Computed values

Within r2SCAN meta-GGA, a (110) slab of Li$_4$C$_3$ [C2/m] is found to have an ionization potential of 2.3 eV. A (0001) slab of GaHf$_3$N$_2$ [P6$_3$/mmc] was studied in the study of adsorption in HSE06+D4 (starting from r²SCAN's structures), where its adsorption energy of H by HSE06+D4 equals -1.56 eV, its adsorption energy of N by HSE06+D4 equals -3.47 eV and its adsorption energy of H less that of N by HSE06+D4 equals 1.91 eV. Within the study of a defect (r²SCAN+rVV10, against HSE06's band edges), Mo-site Nb in 3R-MoSe$_2$ [R3m] is found to have a defect's formation energy in mid-gap, under the growth that favours it of -0.30 eV and a defect's formation energy in mid-gap on its cheapest site, under the growth that favours it of -0.30 eV. Within r²SCAN+rVV10, the (113) surface of TiNbMo [Fmm2] is found to have a surface energy of 2.6 J/m². Cd4TeSe3 [P-43m] was studied in r²SCAN+rVV10, where its energy of formation equals -0.7 eV per atom. In-site Zn in CdIn$_2$SiAs$_4$ [I-42m] was studied in a hydrogen-like model (on r²SCAN+rVV10's band mass) (remark: a hydrogen-like estimate), where its defect's acceptor level, above the valence-band top equals 0.02 eV and its defect's deepest level, from the nearer band edge equals 0.02 eV. Within r2SCAN meta-GGA, the (010) surface of Ag2ZnSiSe3S [Cm] is found to have an adsorption energy of H2O by r2SCAN of -0.96 eV. Al$_2$S$_3$ [R-3m] was studied in r²SCAN+D4, where its exfoliation energy equals 14.8 meV/Å² and its exfoliation energy without the dispersion term equals 2.46 meV/Å².